compound	system	functional	remark	hole optical effective mass [m0]	unscreened free-carrier plasma energy [eV]
InAs (F-43m) with Sn on 6.25% of the As sites (1.1×10²¹ cm⁻³)	periodic array of neutral dopants, at the undoped r2SCAN+rVV10 lattice, no spin-orbit coupling	HSE06 on r2SCAN geometries	this method missed its lab check; the mass is rough, as the band is strongly mixed	0.459	1.83
Be-substituted BP (F-43m, 1.56% Be occupancy on the B site, 6.7×10²⁰ cm⁻³)	neutral dopants arranged periodically, fixed undoped r2SCAN cell, without spin-orbit interaction	LAK on r2SCAN geometries	the same calculation in HSE06 missed its lab check	0.416	1.49
hexagonal 2H-MoSe2 (P63/mmc) with Mo sites 4.17% occupied by V (6.7×10²⁰ dopants/cm³)	non-SOC calculation, bulk layered phase, ordered array of charge-neutral dopants, undoped lattice constants from r2SCAN+rVV10	r2SCAN on r2SCAN+rVV10 geometries	the same calculation in HSE06 missed its lab check; the sampled k-points may miss some valleys	1.10	0.919
hexagonal 2H-WS2 (P63/mmc) with S sites 2.08% occupied by Sb (7.7×10²⁰ dopants/cm³)	non-SOC calculation, bulk layered phase, ordered array of charge-neutral dopants, undoped lattice constants from r2SCAN+rVV10	LAK on r2SCAN+rVV10 geometries	the same calculation in HSE06 missed its lab check	0.890	1.09
Be-doped InAlP2 (P-4m2, 6.25% of In sites substituted, 6.8×10²⁰ cm⁻³)	ordered-alloy model without spin-orbit coupling, periodic arrangement of neutral dopant atoms, undoped bulk r2SCAN cell dimensions	HSE06 on r2SCAN geometries	this method missed its lab check	0.623	1.23
F-43m phase of AlP with Cd-for-Al substitution at 6.25% of the Al positions (doping level 1.5×10²¹ cm⁻³)	neutral dopants arranged periodically, fixed undoped r2SCAN cell, without spin-orbit interaction	HSE06 on r2SCAN geometries	this method missed its lab check; the mass is rough, as the band is strongly mixed	0.667	1.77
AlSb (F-43m) with Mg on 6.25% of the Al sites (1.1×10²¹ cm⁻³)	periodic array of neutral dopants, at the undoped r2SCAN+rVV10 lattice, no spin-orbit coupling	TASK on r2SCAN geometries	the same calculation in HSE06 missed its lab check	0.465	1.78